Simulation summary

When an O atom (bonded to 1 In and 2 Zn; 3.51 Å from the defect) at interstitial H (charge -1; as H on metal; nearest metals Zn at 1.7 Å, Zn at 1.7 Å, Zn at 2.4 Å, Zn at 2.5 Å and Zn at 3.0 Å) in amorphous InGaZnO4 (cooled at 270 K/ps) is calculated with LAK on r2SCAN geometries (remark: such values missed their lab check; a learned potential made the glass; usually not the lowest form at this charge), the ¹⁷O quadrupolar coupling constant C_Q is 4.66 MHz.